1. orthorhombic PtCuF4 (Immm, No. 71): HSE06 hybrid DFT mean density of states in a window of roughly ±0.2 eV centred on EF 0.144 states/eV per atom, spin polarization near the Fermi level -69.63 %
2. tetragonal HfSi5N8 (I-4, No. 82): HSE06 hybrid DFT calculated Eg 4.75 eV
3. CuF3 (C2/m), +4.5% shear strain between [010] and [001]: PBEsol+D3 (remark: doubtful: the cell isn't fully relaxed) maximum atom-resolved spin moment 1.065 Bohr magnetons, strain-induced change in total energy 2.992 meV per atom, τ 0.439 GPa
4. tetragonal Fe5Pb (P4/mmm, No. 123): r2SCAN+rVV10 mean density of states in a window of roughly ±0.2 eV centred on EF 0.756 states/eV per atom, spin polarization near the Fermi level -58.25 %, maximum atom-resolved spin moment 2.932 Bohr magnetons